Computed values

Formula & Symmetry & System & Method & Result \\
\hline
chalcopyrite CuGaTe2 & I-42d & - & AMSET without the carriers' screening of phonons (r2SCAN's bands fitted to HSE06's, with spin-orbit coupling) & Seebeck coefficient calculated with AMSET at 600 K and an electron concentration of 10¹⁹ cm⁻³ -239 μV/K; 1/τ_POP (electrons, pure crystal, 600 K) 21.1 per ps \\
tetragonal Ag2 Ge1 Mg1 Te4 & I-4, tetragonal & - & AMSET without the carriers' screening of phonons (r2SCAN's bands fitted to HSE06's, with spin-orbit coupling) & Seebeck coefficient calculated with AMSET at 600 K and an electron concentration of 10¹⁹ cm⁻³ -317 μV/K; 1/τ_POP (electrons, pure crystal, 600 K) 45.3 per ps \\
AgGaTe2 & I-42d & - & AMSET without the carriers' screening of phonons (r2SCAN's bands fitted to HSE06's, with spin-orbit coupling) & Seebeck coefficient calculated with AMSET at 600 K and an electron concentration of 10¹⁹ cm⁻³ -126 μV/K; 1/τ_POP (electrons, pure crystal, 600 K) 24.6 per ps; POP share of the total electron scattering rate at 600 K (pure crystal) 90 % \\
triclinic As2 O1 Se2 & P-1, triclinic & - & AMSET without the carriers' screening of phonons (r2SCAN's bands fitted to HSE06's, with spin-orbit coupling) & Seebeck coefficient calculated with AMSET at 600 K and an electron concentration of 10¹⁹ cm⁻³ -397 μV/K; 1/τ_POP (electrons, pure crystal, 600 K) 200.7 per ps \\
rhombohedral Bi1 Sb3 Te6 & R3m, rhombohedral & temperature: 600, bands: hse06, carriers: electrons, doping: 19 & AMSET without the carriers' screening of phonons (r2SCAN's bands fitted to HSE06's, with spin-orbit coupling) & Seebeck coefficient calculated with AMSET at 600 K and an electron concentration of 10¹⁹ cm⁻³ -33 μV/K; (S²σ)_max (n-type, T = 600 K, AMSET) 20.8 μW/(cm K²); maximum n-type power factor along the best axis at 600 K (AMSET) 29.5 μW/(cm K²); best-to-worst-axis S²σ ratio at 600 K from AMSET, at the electron concentration that maximizes the best-axis S²σ 8.7; peak n-type ZT at 600 K with an assumed lattice thermal conductivity 0.42 \\
tetragonal Ag1 Cd1 Cu1 Se4 Si1 & I-4, tetragonal & temperature: 600, bands: hse06, carriers: electrons, doping: 19 & AMSET without the carriers' screening of phonons (r2SCAN's bands fitted to HSE06's, with spin-orbit coupling) & Seebeck coefficient calculated with AMSET at 600 K and an electron concentration of 10¹⁹ cm⁻³ -159 μV/K \\
CuAu-I ordered InGaAs2 & P-4m2 & - & AMSET without the carriers' screening of phonons (r2SCAN's bands fitted to HSE06's, with spin-orbit coupling) & Seebeck coefficient calculated with AMSET at 600 K and an electron concentration of 10¹⁹ cm⁻³ -78 μV/K; 1/τ_POP (electrons, pure crystal, 600 K) 11.5 per ps; POP share of the total electron scattering rate at 600 K (pure crystal) 93 % \\
cubic Bi1 Rh1 Te1 & P213, cubic & - & AMSET without the carriers' screening of phonons (r2SCAN's bands fitted to HSE06's, with spin-orbit coupling) & Seebeck coefficient calculated with AMSET at 600 K and an electron concentration of 10¹⁹ cm⁻³ -81 μV/K; 1/τ_POP (electrons, pure crystal, 600 K) 25.3 per ps; POP share of the total electron scattering rate at 600 K (pure crystal) 91 % \\
tetragonal Cu2 Mg1 Sn1 Te4 & I-42m, tetragonal & temperature: 600, carriers: electrons, doping: 19 & AMSET, without screening, in r2SCAN with spin-orbit coupling & Seebeck coefficient calculated with AMSET at 600 K and an electron concentration of 10¹⁹ cm⁻³ -251 μV/K \\
AgZn2InTe4 & I-42m & - & AMSET without the carriers' screening of phonons (r2SCAN's bands fitted to HSE06's, with spin-orbit coupling) & Seebeck coefficient calculated with AMSET at 600 K and an electron concentration of 10¹⁹ cm⁻³ -133 μV/K; 1/τ_POP (electrons, pure crystal, 600 K) 38.4 per ps; POP share of the total electron scattering rate at 600 K (pure crystal) 93 % \\
Ag2ZnSiTe4 & I-4 & - & AMSET without the carriers' screening of phonons (r2SCAN's bands fitted to HSE06's, with spin-orbit coupling) & Seebeck coefficient calculated with AMSET at 600 K and an electron concentration of 10¹⁹ cm⁻³ -206 μV/K; 1/τ_POP (electrons, pure crystal, 600 K) 37.7 per ps \\
MgZn2Se3 & Cmc21 & temperature: 600, bands: hse06, carriers: electrons, doping: 19 & AMSET without the carriers' screening of phonons (r2SCAN's bands fitted to HSE06's, with spin-orbit coupling) & Seebeck coefficient calculated with AMSET at 600 K and an electron concentration of 10¹⁹ cm⁻³ -173 μV/K; (S²σ)_max (n-type, T = 600 K, AMSET) 3.8 μW/(cm K²); maximum n-type power factor along the best axis at 600 K (AMSET) 4.2 μW/(cm K²); best-to-worst-axis S²σ ratio at 600 K from AMSET, at the electron concentration that maximizes the best-axis S²σ 1.1; peak n-type ZT at 600 K with an assumed lattice thermal conductivity 0.19 \\
rhombohedral Cd1 In1 Sb1 Te1 & R3m, rhombohedral & - & AMSET without the carriers' screening of phonons (r2SCAN's bands fitted to HSE06's, with spin-orbit coupling) & Seebeck coefficient calculated with AMSET at 600 K and an electron concentration of 10¹⁹ cm⁻³ -90 μV/K; 1/τ_POP (electrons, pure crystal, 600 K) 20.8 per ps; POP share of the total electron scattering rate at 600 K (pure crystal) 92 %; AMSET n-type conductivity at 600 K for n = 10¹⁹ cm⁻³ 774 S/cm \\
trigonal Bi1 Ge1 Te3 & P-31m, trigonal & temperature: 600, bands: hse06, carriers: electrons, doping: 19 & AMSET without the carriers' screening of phonons (r2SCAN's bands fitted to HSE06's, without spin-orbit coupling) & Seebeck coefficient calculated with AMSET at 600 K and an electron concentration of 10¹⁹ cm⁻³ -261 μV/K; (S²σ)_max (n-type, T = 600 K, AMSET) 14.1 μW/(cm K²); maximum n-type power factor along the best axis at 600 K (AMSET) 14.2 μW/(cm K²); best-to-worst-axis S²σ ratio at 600 K from AMSET, at the electron concentration that maximizes the best-axis S²σ 1.0; peak n-type ZT at 600 K with an assumed lattice thermal conductivity 0.59 \\
chalcopyrite AgInS2 & - & temperature: 600, bands: hse06, carriers: electrons, doping: 19 & AMSET without the carriers' screening of phonons (r2SCAN's bands fitted to HSE06's, with spin-orbit coupling) & Seebeck coefficient calculated with AMSET at 600 K and an electron concentration of 10¹⁹ cm⁻³ -175 μV/K; (S²σ)_max (n-type, T = 600 K, AMSET) 4.4 μW/(cm K²); maximum n-type power factor along the best axis at 600 K (AMSET) 4.4 μW/(cm K²); best-to-worst-axis S²σ ratio at 600 K from AMSET, at the electron concentration that maximizes the best-axis S²σ 1.0; peak n-type ZT at 600 K with an assumed lattice thermal conductivity 0.22 \\
CdGa4As4Se & R3m & - & AMSET without the carriers' screening of phonons (r2SCAN's bands fitted to HSE06's, with spin-orbit coupling) & Seebeck coefficient calculated with AMSET at 600 K and an electron concentration of 10¹⁹ cm⁻³ -94 μV/K; 1/τ_POP (electrons, pure crystal, 600 K) 15.7 per ps; POP share of the total electron scattering rate at 600 K (pure crystal) 92 %; AMSET n-type conductivity at 600 K for n = 10¹⁹ cm⁻³ 938 S/cm \\